DFT results

AM05 gives AgSr$_2$LiO$_4$ (P4/mmm) (under uniaxial strain of -3% in the [001] direction) a strain energy per atom of 6.516 meV per atom and an axial stress under uniaxial loading (tensile positive) of -5.072 GPa.